Compound; Functional; Remark; Result
Al0.0625Ga0.9375As0.75P0.25/AlAs on GaAs(001); HSE06+SOC; -; "conduction band offset of AlAs with respect to Al0.0625Ga0.9375As0.75P0.25 -0.0736 eV; valence band offset of Al0.0625Ga0.9375As0.75P0.25 with respect to AlAs 0.477 eV; calculated energy gap of Al0.0625Ga0.9375As0.75P0.25 1.57 eV; calculated energy gap of AlAs 1.97 eV"
junction between AlGaN (Al fraction 0.4375) and AlGaN (Al fraction 0.375), strained to GaN (0001); HSE06+SOC; -; "conduction band offset of Al0.375Ga0.625N with respect to Al0.4375Ga0.5625N -0.0869 eV; calculated energy gap of Al0.4375Ga0.5625N 4.00 eV; calculated energy gap of Al0.375Ga0.625N 3.88 eV"
junction between AlAsP (P fraction 0.5) and In0.4375Ga0.5625As0.1875P0.8125, strained to AlAs0.5P0.5 (001); HSE06+SOC; -; "conduction band offset of In0.4375Ga0.5625As0.1875P0.8125 with respect to AlAs0.5P0.5 0.233 eV; valence band offset of AlAs0.5P0.5 with respect to In0.4375Ga0.5625As0.1875P0.8125 -0.503 eV; calculated energy gap of AlAs0.5P0.5 2.06 eV; calculated energy gap of In0.4375Ga0.5625As0.1875P0.8125 1.79 eV"
junction between In0.0625Al0.5625Ga0.375N and InAlN (In fraction 0.125), strained to AlN (0001); HSE06+SOC; -; "conduction band offset of In0.125Al0.875N with respect to In0.0625Al0.5625Ga0.375N 0.150 eV; calculated energy gap of In0.0625Al0.5625Ga0.375N 4.02 eV; calculated energy gap of In0.125Al0.875N 4.46 eV"
InAs/Al0.75Ga0.25As0.1875Sb0.8125 on AlAs0.1875Sb0.8125(110); HSE06+SOC; -; "conduction band offset of Al0.75Ga0.25As0.1875Sb0.8125 with respect to InAs 1.34 eV; valence band offset of InAs with respect to Al0.75Ga0.25As0.1875Sb0.8125 -0.210 eV; calculated energy gap of InAs 0.309 eV; calculated energy gap of Al0.75Ga0.25As0.1875Sb0.8125 1.44 eV"
junction between InGaAs (In fraction 0.1875) and AlPSb (Sb fraction 0.375), strained to AlP0.625Sb0.375 (110); HSE06+SOC; -; "conduction band offset of AlP0.625Sb0.375 with respect to In0.1875Ga0.8125As 0.254 eV; valence band offset of In0.1875Ga0.8125As with respect to AlP0.625Sb0.375 0.177 eV; calculated energy gap of In0.1875Ga0.8125As 0.988 eV; calculated energy gap of AlP0.625Sb0.375 1.42 eV"
junction between AlGaAs (Al fraction 0.625) and AlGaAs (Al fraction 0.375), strained to GaAs (110); HSE06+SOC; -; "conduction band offset of Al0.375Ga0.625As with respect to Al0.625Ga0.375As 1.11e-05 eV; valence band offset of Al0.625Ga0.375As with respect to Al0.375Ga0.625As -0.141 eV; calculated energy gap of Al0.625Ga0.375As 1.95 eV; calculated energy gap of Al0.375Ga0.625As 1.81 eV"
Ba0.5Pb0.5Hf0.5Ti0.5O3/BaHf0.5Sn0.5O3 on Ba0.5Pb0.5Hf0.5Ti0.5O3(001); a dielectric-dependent hybrid+SOC; this method failed a lab check: barrier for electrons; conduction band offset of BaHf0.5Sn0.5O3 with respect to Ba0.5Pb0.5Hf0.5Ti0.5O3 2.31 eV
InP/InAs0.25P0.75 on InP(001); HSE06+SOC; -; "conduction band offset of InAs0.25P0.75 with respect to InP -0.115 eV; valence band offset of InP with respect to InAs0.25P0.75 -0.176 eV; calculated energy gap of InP 1.38 eV; calculated energy gap of InAs0.25P0.75 1.09 eV"
junction between InGaAs (In fraction 0.3125) and InAlAs (In fraction 0.5625), strained to In0.3125Ga0.6875As (001); HSE06+SOC; -; "conduction band offset of In0.5625Al0.4375As with respect to In0.3125Ga0.6875As 0.371 eV; valence band offset of In0.3125Ga0.6875As with respect to In0.5625Al0.4375As 0.164 eV; calculated energy gap of In0.3125Ga0.6875As 0.793 eV; calculated energy gap of In0.5625Al0.4375As 1.33 eV"
In0.3125Ga0.6875Sb/AlAs0.0625Sb0.9375 on AlSb(001); HSE06+SOC; -; "conduction band offset of AlAs0.0625Sb0.9375 with respect to In0.3125Ga0.6875Sb 0.607 eV; valence band offset of In0.3125Ga0.6875Sb with respect to AlAs0.0625Sb0.9375 0.541 eV; calculated energy gap of In0.3125Ga0.6875Sb 0.323 eV; calculated energy gap of AlAs0.0625Sb0.9375 1.47 eV"
junction between In0.0625Al0.125Ga0.8125As0.3125P0.6875 and InGaP (In fraction 0.125), strained to Al0.125Ga0.875P (001); HSE06+SOC; -; "conduction band offset of In0.125Ga0.875P with respect to In0.0625Al0.125Ga0.8125As0.3125P0.6875 0.0556 eV; valence band offset of In0.0625Al0.125Ga0.8125As0.3125P0.6875 with respect to In0.125Ga0.875P 0.155 eV; calculated energy gap of In0.0625Al0.125Ga0.8125As0.3125P0.6875 1.90 eV; calculated energy gap of In0.125Ga0.875P 2.11 eV"